* α-quartz SiO2 (P3221), F on O's site next to P on Si's site, charge 0, C1 symmetry: r2SCAN meta-GGA average P–O bond length over 3 bonds to the defect P 1.624 Å, F–Si bond length at the defect 1.575 Å, net spin magnetic moment 0 μ_B